Calculated properties

At the RPBE level, a Ge dangling bond bonded to two Si atoms and one Ge atom near the interface between SiO2 and fully relaxed Si0.5Ge0.5(001) (0.5 Å into the Si0.5Ge0.5 from interface 2, total charge 0, reaction: Ge-H → bare Ge + H in a nearby bond) (remark: one path at one site in one model; the products have a lower arrangement; the same calculation in HSE06 missed its lab check) shows a ΔE_rxn of 1.71 eV.
At the HSE06 level, V_N defect in the interface region of HfO2 on GaN(0001) (1.5 Å into the GaN from interface 1, the Ga face, (0001), of GaN against HfO2, total charge +1, reaction: the N vacancy + H2 → 2 H on its cations) (remark: one path at one site in one model; the start was held apart, and is no minimum; may include a change elsewhere in the stack; the path dips below its end; not checked against measurements) shows a ΔE_rxn of -1.94 eV.
According to HSE06, an O vacancy near the interface of amorphous Al2O3 on amorphous SiO2 (1.2 Å into the amorphous Al2O3 from interface 2, total charge +1, reaction: H in the O vacancy → the vacancy + H on a nearby anion) (remark: one path at one site in one model; may include a change elsewhere in the stack; not checked against measurements) has a ΔE_rxn of 1.26 eV.
At the r2SCAN level, Ge dangling bond back-bonded to two Ge and one O near the HfO2/Ge(001) interface (0.4 Å into the Ge from interface 2, the lower (001) face of Ge against HfO2, total charge 0, reaction: among the atoms of Ge-H + HF, a step that breaks Ge-H, O-Hf, Hf-O, O-H and Hf-F and forms Ge-F, Hf-O and H-H) (remark: one path at one site in one model; an end point may not be fully relaxed; may include a change elsewhere in the stack; the path dips below its start; not checked against measurements) shows a ΔE_rxn of 1.10 eV.
At the r²SCAN+rVV10 level, a near-interface Ge dangling bond with three Ge back-bonds at SiO2/Ge(001) (1.1 Å into the Ge from interface 2, total charge 0, reaction: Ge• + H2O → Ge-OH + H) (remark: one path at one site in one model; the released atom ends up bonded, not free; not checked against measurements) shows a ΔE_rxn of 1.04 eV.
At the r²SCAN+rVV10 level, a Ge dangling bond with two Ge and one Si back-bond near the SiO2/Si0.25Ge0.75(001) interface, the Si0.25Ge0.75 relaxed (0.5 Å into the Si0.25Ge0.75 from interface 2, total charge 0, reaction: Ge• + HF → Ge-F + H) (remark: one path at one site in one model; not checked against measurements) shows a ΔE_rxn of 1.42 eV.
At the r²SCAN+rVV10 level, a near-interface Si dangling bond with three Si back-bonds at HfO2/Si(001) (0.7 Å into the Si from interface 2, the lower (001) face of Si against HfO2, total charge 0, reaction: Si-H + H2O → Si-OH + H2) (remark: one path at one site in one model; an end point may not be fully relaxed; the path dips below its end; not checked against measurements) shows a ΔE_rxn of -0.77 eV.